[r2SCAN ΔSCF] zinc-blende CdTe (space group F-43m), Na on Cd's site next to a vacancy of Te, charge -1, atom: Cd with 1 Cd at 2.87 Å, 3 Te at 2.95 to 3.15 Å and 1 Na at 3.53 Å, 2.1 Å from the defect (remark: such values missed their lab check, which had only other elements): core-level Cd 3d binding-energy shift (relative to the perfect crystal) = -0.38 eV, initial-state part of the Cd 3d shift (relative to the perfect crystal) = -0.31 eV, final-state (screening) part of the Cd 3d shift (relative to the perfect crystal) = -0.07 eV